When Dy2HfS5 [Pnma] is calculated with r2SCAN meta-GGA, the modulus of rigidity (G) is 51 GPa and the tensile modulus is 129 GPa.
When YSc2Te [Cmcm] is calculated with r2SCAN+rVV10, the modulus of rigidity (G) is 42 GPa and the tensile modulus is 105 GPa.
When HP-LaPtSn is calculated with DFT (PBEsol), the modulus of rigidity (G) is 49 GPa and the tensile modulus is 128 GPa.
When Ta2CrB6 [P6/mmm] is calculated with r2SCAN meta-GGA, the modulus of rigidity (G) is 210 GPa and the tensile modulus is 502 GPa.
When Ca2Pd2Sn [C2/c] is calculated with r2SCAN meta-GGA, the modulus of rigidity (G) is 25 GPa and the tensile modulus is 65 GPa.
We ran r2SCAN meta-GGA on Ba2Ga2O5 [Pbca] and found that its modulus of rigidity (G) is 30 GPa and its tensile modulus is 81 GPa.
When BiFe(BO3)2 [R-3] is calculated with r2SCAN+U, the modulus of rigidity (G) is 68 GPa and the tensile modulus is 178 GPa.
When KNiSbO4 [C2] is calculated with r2SCAN+U, the modulus of rigidity (G) is 35 GPa and the tensile modulus is 92 GPa.
We ran r2SCAN meta-GGA on Ag2BiO3 [Pnn2] and found that its modulus of rigidity (G) is 13 GPa and its tensile modulus is 37 GPa.
When ZnAl2GeN4 [I-42m] is calculated with r2SCAN meta-GGA, the modulus of rigidity (G) is 117 GPa and the tensile modulus is 294 GPa.
When Mg8Ru [I4/mmm] is calculated with r2SCAN meta-GGA, the modulus of rigidity (G) is 33 GPa and the tensile modulus is 81 GPa.
We ran r2SCAN meta-GGA on ErFe5Al7 [Imm2] and found that its modulus of rigidity (G) is 87 GPa and its tensile modulus is 212 GPa.
We ran r2SCAN meta-GGA on triclinic Mg2V2O7 and found that its modulus of rigidity (G) is 44 GPa and its tensile modulus is 113 GPa.
We ran r2SCAN meta-GGA on TaPd [P4/nmm] and found that its modulus of rigidity (G) is 78 GPa and its tensile modulus is 210 GPa.
We ran r2SCAN meta-GGA on Lu2UO6 [P321] and found that its modulus of rigidity (G) is 49 GPa and its tensile modulus is 132 GPa.
We ran r2SCAN meta-GGA on K2Ta15O32 [P-1] and found that its modulus of rigidity (G) is 71 GPa and its tensile modulus is 179 GPa.